Simulation summary

formula, symmetry, case, method, remark, result
tetragonal ordered Ga0.2Al0.8As0.4Sb0.6, I-4m2, "(100)-oriented surface, slab thickness = 8.4 Å", HISS, -, calculated smallest direct gap 1.743 eV
triclinic CdCsLiO2, P-1, "(010)-oriented surface, slab thickness = 16.9 Å", HSE06, -, calculated smallest direct gap 2.620 eV
Mg8La, I4/mmm, "(110) surface, 20.3 Å film", r2SCAN+SOC, doubtful: it includes the strain energy of another functional's geometry, surface energy 0.81 J/m²
cubic Br6K2V, Fm-3m, -, LDA, -, calculated band gap 0.00 eV
chalcopyrite BCuS2, -, "point defect Co_Cu, 1 of 8 replaced", PBEsol, -, calculated gap between filled and empty levels 0.000 eV
hexagonal CFFrO3Pb, P-6m2, "(11-20)-oriented surface, slab thickness = 13.5 Å", N12-SX, "doubtful: the cells may differ in a second way, such as a distortion that only some of them made, so their differences needn't come from the stated change", calculated band gap 4.87 eV
tetragonal AlIr2Zn, P4/mmm, "point defect Al_Zn (q = 0), 32-atom simulation cell, with respect to the elemental phases", PET-MAD-S 1.6 (machine-learned potential), -, formation energy -1.83 eV
Ti2N2S, P63/mmc, "Sb substituting for S, 1 in 6", PBEsol, -, density of states within about 0.4 eV of the Fermi level 0.186 states/eV per atom
tetragonal Hf3InZn2, P4/mmm, -, PBEsol, -, density of states within about 0.2 eV of the Fermi level 0.737 states/eV per atom; shear modulus (Hill average) 54.87 GPa; Young's modulus (Hill average) 142.0 GPa; elastic constant C11 165.9 GPa; elastic constant C12 93.03 GPa; elastic constant C13 87.32 GPa
trigonal CaGa2Pt2Sc, P-3m1, "point defect Sc_Pt (q = 0), supercell size: 36 atoms", HSE06, -, density of states within about 0.4 eV of the Fermi level 0.471 states/eV per atom
monoclinic Pb3SSeTe, C2/m, "(110)-oriented surface, slab thickness = 12.4 Å", r2SCAN, -, surface energy 0.25 J/m²
monoclinic CaCoGa4, P21/m, "point defect Al_Co, 1 of 4 replaced", r2SCAN+rVV10, -, density of states within about 0.4 eV of the Fermi level 0.388 states/eV per atom
tetragonal Y3Zn, P4/mmm, "point defect Ga_Zn, 1 of 8 replaced", HSE06, -, density of states within about 0.4 eV of the Fermi level 0.966 states/eV per atom
tetragonal Au5CuMg4, P4/mmm, -, r2SCAN, -, lattice constant a 3.274 Å; lattice constant c 15.71 Å
orthorhombic AgAu5Pd2, Pbam, "point defect Cd_Ag, 1 of 4 replaced", r2SCAN+SOC, -, density of states within about 0.4 eV of the Fermi level 0.315 states/eV per atom
L12 Pd3V, -, "(111)-oriented surface, slab thickness = 8.9 Å", PBEsol, doubtful: the cell isn't fully relaxed, density of states within about 0.2 eV of the Fermi level 1.097 states/eV per atom; spin polarisation near the Fermi level 71.42 %; largest spin moment on one atom 1.075 μB
tetragonal PdPtSn4, P4/mmm, "point defect Ag_Pt, 1 of 4 replaced", r2SCAN, -, density of states within about 0.4 eV of the Fermi level 0.360 states/eV per atom
TlSe-type InGaSe2, I4/mcm, -, PET-OMat-S (machine-learned potential), -, volume 26.8 Å³ per atom
hexagonal AlCo3Zr2, P63/mmc, -, r2SCAN, -, density of states within about 0.4 eV of the Fermi level 0.868 states/eV per atom
Ti2SnPtS8, P3m1, "neutral S vacancy (site 1 of 8), 36-atom cell", LDA, "doubtful: the moment doesn't fit the electron count, so bands are partly filled on this k-mesh", calculated gap between filled and empty levels 0.000 eV
hexagonal CPbZr2, P63/mmc, "(11-20)-oriented surface, slab thickness = 5.1 Å", HSE06, -, calculated band gap 0.00 eV
GeSb2Se4, R3m, "neutral Sb interstitial, 28-atom cell, from the pure elements", r2SCAN+rVV10, doubtful: it includes the strain energy of another functional's geometry, formation energy 2.71 eV
cubic Ca8Rh, Fm-3m, "(111)-oriented surface, slab thickness = 6.4 Å", PBEsol, doubtful, work function 2.79 eV
CsCrSe2, R-3m, "(11-20) surface, 7.7 Å film", r2SCAN+rVV10, -, largest spin moment on one atom 3.227 μB
Hf5Te4, I4/m, "Ca substituting for Hf (13-fold site), 1 in 15", r2SCAN, -, substitution energy -0.11 eV
Sc4AlN5, I4/m, "neutral Sc vacancy, 30-atom cell", AM05, "doubtful: the moment doesn't fit the electron count, so bands are partly filled on this k-mesh", calculated widest gap near the Fermi level 0.627 eV; calculated gap between filled and empty levels 0.000 eV
monoclinic ordered Cd0.8Hg0.2S0.6Te0.4, Cm, -, B3LYP, -, calculated widest gap near the Fermi level 1.310 eV; calculated gap between filled and empty levels 1.310 eV
triclinic AgAuCdO4, P-1, -, r2SCAN, -, energy of mixing from Ag2CdO4 and Au2CdO4 in the I41/a structure -5.051 meV/atom
LaFeSi3, I4mm, "neutral Fe interstitial, 25-atom cell", v2-sregTM, "doubtful: the average over energy may be far from the value at the Fermi level itself, and can even change the other way", density of states within about 0.4 eV of the Fermi level 0.494 states/eV per atom
InAl4AsP4, Imm2, -, PBEsol, doubtful, mean electron effective mass 0.34 electron masses
monoclinic AlInTe3, P21/c, "(010)-oriented surface, slab thickness = 4.1 Å", PBEsol, -, ionization potential 5.22 eV
tetragonal Ag2CaGaS4, I-42m, "(100)-oriented surface, slab thickness = 6.8 Å", HISS, -, density of states within about 0.2 eV of the Fermi level 0.402 states/eV per atom